{"formula": "gaseous LuS", "case": "name: lutetium monosulfide", "xc": "ωB97M-V//ωB97X-D3(BJ)", "Lu(6s) character of the hole left by vertical ionisation [%]": 75, "S(3p) character of the hole left by vertical ionisation [%]": 9, "Lu(5d) character of the hole left by vertical ionisation [%]": 5, "proportion of the orbital losing an electron on vertical ionization that is not described by the free atoms' occupied shells [%]": 10, "root-mean-square radius of the orbital emptied on vertical ionisation [Å]": 2.1}